Computed values

Calculations on monoclinic Ag₅Cu₂ (100) (C2/m, #12) (film 9.5 angstroms in thickness) with DFT-PBEsol yield an electron work function of 4.41 eV. Calculations on the (10-10) surface of Sn3Sb2Se6 (P-31m) (12.1 Å film) with DFT-HSE06 (remark: doubtful: this k-mesh is coarse for a metal) yield an electron work function of 4.53 eV. Calculations on monoclinic LaRhGe (110) (C2/m, #12) (film 8.2 angstroms in thickness) with WC yield an electron work function of 3.79 eV. Calculations on a slab model of the (001) surface of YPt₄Ge (around 14 Å in thickness, indices relative to the ordered structure's axes) with HISS yield an electron work function of 3.92 eV. With DFT-PBEsol, we obtain for monoclinic Mg₃Rh₂Zn₄ (100) (C2/m, #12) (film 8.3 angstroms in thickness) an electron work function of 3.87 eV. Calculations on the (110) surface of Pd7SnP2 (Fmmm) (5.9 Å film) with AM05 yield an electron work function of 4.38 eV. Calculations on a neutral I vacancy in a sheet of BaPbI (24-atom cell) with SOGGA (remark: doubtful) yield an electron work function of 3.75 eV. Calculations on orthorhombic Fe₅As (010) (Cmmm, #65) (film 11.8 angstroms in thickness) with DFT-HSE06 (remark: doubtful) yield an electron work function of 4.66 eV.